Q: What does r²SCAN give for Ca4YPt5 [P4/mmm]?
A: The resistivity times mean free path along worst axis is 25.7 ×10⁻¹⁶ Ω m².